When the reaction O-H* + Ru(tmm)(CO)3 → O-Ru(CO)3(tmm·H)* (Ru(tmm)(CO)3 = tricarbonyl(trimethylenemethane)ruthenium) at a full inhibitor layer of 2,2,6,6-tetramethyl-3,5-heptanedione (enol) (bound by Hthd + OH* → C11H19O2* + H2O; 1.4 per nm²) on amorphous SiO$_{2}$ with 4.1 OH per 100 Å² of surface (surface cell area 1.45 nm², p = 10 Pa) is calculated with transition-state theory on HSE06-D3(BJ)//r2SCAN+rVV10 (remark: not checked against measurements; an unconfirmed saddle; one patch of a glass that a learned potential made; the reference layer relaxed to a lower form; the slab has a lower form; with estimated vibrations), the Arrhenius activation energy of the reaction from the adsorbed state at 250 °C is 1.98 eV, the log10(k/s⁻¹) from the adsorbed state at 250 °C is -7.2, the log10(k_−1/s⁻¹) for the reverse step at 250 °C is 5.3 and the log10 of the forward rate per site in s⁻¹ at 250 °C, ignoring the reverse reaction is -16.2.